{"compound": "ZrCo6Si4", "space_group": "P-6m2", "method": "DFT-r2SCAN", "distance between the nearest cobalt and silicon atoms [angstrom]": 2.25, "distance between the nearest zirconium and silicon atoms [angstrom]": 2.84}
{"compound": "C6H14ClNO3Zn", "space_group": "P-1", "method": "r2SCAN+rVV10", "distance between the nearest hydrogen and oxygen atoms [angstrom]": 1.02, "distance between the nearest hydrogen and carbon atoms [angstrom]": 1.09, "distance between the nearest carbon and oxygen atoms [angstrom]": 1.42, "distance between the nearest nitrogen and carbon atoms [angstrom]": 1.47, "distance between the nearest zinc and oxygen atoms [angstrom]": 2.00, "distance between the nearest zinc and chlorine atoms [angstrom]": 2.25}
{"compound": "Rb2Ti(IO3)6", "space_group": "R-3", "method": "DFT-r2SCAN", "distance between the nearest iodine and oxygen atoms [angstrom]": 1.80, "distance between the nearest titanium and oxygen atoms [angstrom]": 1.95, "distance between the nearest rubidium and oxygen atoms [angstrom]": 2.95}
{"compound": "Th4BTe2Se", "space_group": "P2/m", "method": "r2SCAN+rVV10", "distance between the nearest thorium and boron atoms [angstrom]": 2.70, "distance between the nearest thorium and selenium atoms [angstrom]": 2.95, "distance between the nearest thorium and tellurium atoms [angstrom]": 3.16}
{"compound": "PrBe13", "space_group": "Fm-3c", "method": "DFT-r2SCAN", "shortest Be–Be distance [angstrom]": 2.15, "distance between the nearest praseodymium and beryllium atoms [angstrom]": 3.05}
{"compound": "Ru", "space_group": "P63/mmc", "method": "DFT-r2SCAN", "shortest Ru–Ru distance [angstrom]": 2.66}
{"compound": "Hf(HPO4)2·H2O", "space_group": "P21/c", "method": "r2SCAN+rVV10", "distance between the nearest hydrogen and oxygen atoms [angstrom]": 0.97, "distance between the nearest phosphorus and oxygen atoms [angstrom]": 1.52, "distance between the nearest hafnium and oxygen atoms [angstrom]": 2.04}
{"compound": "C12H19NO3", "space_group": "P1", "method": "r2SCAN+rVV10", "distance between the nearest hydrogen and oxygen atoms [angstrom]": 0.99, "distance between the nearest hydrogen and nitrogen atoms [angstrom]": 1.05, "distance between the nearest carbon and hydrogen atoms [angstrom]": 1.08, "distance between the nearest carbon and oxygen atoms [angstrom]": 1.25, "shortest C–C distance [angstrom]": 1.39}
{"compound": "Y2Cu3AgGe4", "space_group": "P-4m2", "method": "DFT-r2SCAN", "distance between the nearest copper and germanium atoms [angstrom]": 2.33, "distance between the nearest silver and germanium atoms [angstrom]": 2.54, "distance between the nearest yttrium and germanium atoms [angstrom]": 3.12}
{"compound": "RbGaSn", "space_group": "P63/mmc", "method": "DFT-r2SCAN", "distance between the nearest gallium and tin atoms [angstrom]": 2.63, "distance between the nearest rubidium and gallium atoms [angstrom]": 3.95}
{"compound": "Sr2TeI2", "space_group": "P-3m1", "method": "r2SCAN+rVV10", "distance between the nearest strontium and iodine atoms [angstrom]": 3.27, "distance between the nearest strontium and tellurium atoms [angstrom]": 3.34}
{"compound": "CsAgCo2Br6", "space_group": "C2/c", "method": "r2SCAN+U+rVV10", "distance between the nearest cobalt and bromine atoms [angstrom]": 2.37, "distance between the nearest silver and bromine atoms [angstrom]": 2.84, "distance between the nearest cesium and bromine atoms [angstrom]": 3.53}
{"compound": "Ba6Te3SI2", "space_group": "C2/m", "method": "r2SCAN+rVV10", "distance between the nearest barium and sulfur atoms [angstrom]": 3.26, "distance between the nearest barium and tellurium atoms [angstrom]": 3.37, "distance between the nearest barium and iodine atoms [angstrom]": 3.52}
{"compound": "Y3MgCu2AgIn2", "space_group": "Amm2", "method": "DFT-r2SCAN", "distance between the nearest magnesium and silver atoms [angstrom]": 2.74, "distance between the nearest copper and indium atoms [angstrom]": 2.81, "distance between the nearest yttrium and copper atoms [angstrom]": 3.02}
{"compound": "CoAt2", "space_group": "I-42d", "method": "r2SCAN+rVV10", "distance between the nearest cobalt and astatine atoms [angstrom]": 2.67}
{"compound": "RaYbCuS3", "space_group": "Cmcm", "method": "DFT-r2SCAN", "distance between the nearest copper and sulfur atoms [angstrom]": 2.32, "distance between the nearest ytterbium and sulfur atoms [angstrom]": 2.68, "distance between the nearest radium and sulfur atoms [angstrom]": 3.26}